Calculations on ordered Ge0.75Si0.25 in P-3m1 ([0001] axis strained uniaxially by +0.8%) with DFT (PBE) yield a mean ε_trans of -0.105 %.
Calculations on FeNi5 in P-3m1 (-2.4% uniaxial strain along [0001]) with DFT (PBE) yield a mean ε_trans of 0.614 %.
Calculations on ordered Ge0.2Si0.8 in R3m ([11-20] axis strained uniaxially by -1.5%) with DFT (PBEsol) yield a mean ε_trans of 0.315 %.
Calculations on Sr3ReH7 in P63/mmc ([0001] axis strained uniaxially by -1.5%) with DFT (PBEsol) yield a mean ε_trans of 0.419 %.
Calculations on Mg14AgSb in P-6m2 ([0001] axis strained uniaxially by -2%) with r2SCAN meta-GGA yield a mean ε_trans of 0.405 %.
Calculations on ordered Ge1.5Si1.5N4 in P-6 ([0001] axis strained uniaxially by -1%) with DFT (PBE) yield a mean ε_trans of 0.196 %.
With DFT (PBEsol), we obtain for Sn2GePb in P3m1 (-2% uniaxial strain along [0001]) a mean ε_trans of 0.573 %.
With r2SCAN meta-GGA, we obtain for Na2SrGeS4 in I-42m ([001] axis strained uniaxially by -1.5%) a mean ε_trans of 0.396 %.